Calculations on Ag3Co3W2 [Amm2] with PET-OMat-S (machine-learned potential) yield a Hill-averaged shear modulus GH of 21.97 GPa, a VRH-averaged elastic modulus E of 62.73 GPa, a Poisson's ratio (Voigt–Reuss–Hill average) of 0.427, an isotropic aggregate VP of 3.773 km/s, an isotropic aggregate VS of 1.344 km/s and an elastic Debye temperature θD of 185.1 K.
Calculations on SiS2 (silicon(IV) sulfide) [P42/nmc] (on the lattice of GeS2) with rVV10 (remark: doubtful: a control may not isolate what it is meant to, or may not be quite as described) yield a Hill-averaged shear modulus GH of 19.68 GPa, a VRH-averaged elastic modulus E of 47.24 GPa, a C11 of 131.3 GPa, a C12 of -10.95 GPa, a C13 of 8.30 GPa and a C44 of 10.79 GPa.